crystal  system  theory  remark  result
clean monoclinic ZrO2(-111) surface  Ti atom (in I3Ti; bonded to 3 I, and to 2 O of the surface) of reacted TiI4 (split into I3Ti (on O and Zr) and I (on Zr)), adsorbate coverage of 0.75 per nm²  r2SCAN ΔSCF on r2SCAN+rVV10 geometries  its lab check passed, but had no case like this; its calibration, in a metal, may not carry over; other products may be lower; less sure, as electrons probably drifted into a level that the hole pulls down; less sure for a transition metal in a compound  Ti 2p3/2 core-level binding energy (CLBE, from the surface's pre-adsorption vacuum level, aligned to one measured peak) 462.10 eV
bare TiN(100)  surface Ti atom (bonded to 5 N, and to N of the adsorbate; 0.1 Å below the adsorbate-free surface's top heavy atom; one of 2 alike) beside the adsorbed product of the step Zr(NEtMe)4 → Zr(NEtMe)3* + NEtMe*, coverage 0.86 per nm²  PBEsol ΔSCF on r2SCAN+rVV10 geometries  its lab check passed, but had no case like this; its calibration, in a metal, may not carry over; the product may have lower forms  BE(Ti 2p3/2) relative to the Fermi edge with single-line experimental calibration 454.69 eV
amorphous SiO2 between TiN(001) electrodes with 1.7 more O per nm²  Ti atom (bonded to 1 O at 1.92 Å and 4 N at 1.99 to 2.33 Å; 2.3 Å from the defect's centre; 0.3 Å outside the electrode's outer plane) at an N vacancy (in the electrode's outer plane) in a stack  PBEsol ΔSCF on r2SCAN geometries  atoms' shifts narrowly missed their lab check; one small model of the interface  Ti 2p3/2 XPS peak position in binding energy (EF = 0, calibrated to one measured peak) 456.03 eV; Ti 2p core-level shift relative to the mean binding energy inside the defect-free electrode 0.48 eV; ΔE_init(Ti 2p) relative to the mean binding energy inside the electrode of the defect-free cell 0.52 eV; Ti 2p CLS, final-state part (ref. electrode interior mean, no defect) -0.04 eV
hydroxylated anatase TiO2(001), with 4.7 terminal OH per nm²  surface Ti atom (bonded to 5 O, and to O of the adsorbate; 1.5 Å below the adsorbate-free surface's top heavy atom) beside the adsorbed product of the step O-Ti(OEt)3* + H2O → O-Ti(OH)(OEt)2* + EtOH (earlier: Ti(OEt)4 monomer binds at O-H and loses OEt as EtOH), coverage 0.78 per nm²  r2SCAN ΔSCF on r2SCAN+rVV10 geometries  its lab check passed, but had no case like this; the real surface's full reconstruction is left out; its calibration, in a metal, may not carry over; the product may have lower forms; less sure for a transition metal in a compound  Ti 2p3/2 core-level binding energy (CLBE, from the surface's pre-adsorption vacuum level, aligned to one measured peak) 463.36 eV
TiN(001)/a-ZrO2/TiN(001) stack with 5.2 extra O atoms per nm²  Ti atom (bonded to 5 N at 2.03 to 2.16 Å and 1 O at 2.19 Å; bonded to the added O; 2.1 Å into the electrode from the electrode's outer plane) at O on N's site (4.3 Å into the electrode from the electrode's outer plane) in a stack  r2SCAN ΔSCF  atoms' shifts narrowly missed their lab check; one small model of the interface  Ti 2p3/2 XPS peak position in binding energy (EF = 0, calibrated to one measured peak) 455.42 eV; Ti 2p core-level shift relative to the mean binding energy inside the defect-free electrode 0.34 eV
TiSi2(001) (Strukturbericht C54, clean surface)  surface Ti atom (bonded to 7 Si, and to N and Ti of the adsorbate; 0.2 Å above the adsorbate-free surface's top heavy atom) beside reacted Ti(NEtMe)4 (split into C9H24N3Ti (on Si and Ti) and C3H8N (on Ti)), adsorbate coverage of 0.64 per nm²  RPBE ΔSCF on r2SCAN+rVV10 geometries  its lab check passed, but had no case like this; the thin slab distorts; the surface is metastable, as it has a lower form; its calibration, in a metal, may not carry over; other products may be lower  BE(Ti 2p3/2) relative to the Fermi edge with single-line experimental calibration 454.18 eV